Calculated properties

Calculations on Rb9Tl7V8O28 (P3m1) with DFT-r2SCAN yield a CBM effective mass of 2.55 m_0.

With r2SCAN+rVV10, we obtain for rhombohedral ordered GeTe$_{0.75}$Se$_{0.25}$ (#160) a CBM effective mass of 0.34 m_0.

With r2SCAN+rVV10, we obtain for rhombohedral ordered BSe$_{0.5}$S$_{0.5}$ (#160) a CBM effective mass of 0.43 m_0.

Calculations on tetragonal thallium gallium disulfide (TlGaS$_{2}$) (#140) with DFT-r2SCAN yield a CBM effective mass of 0.33 m_0.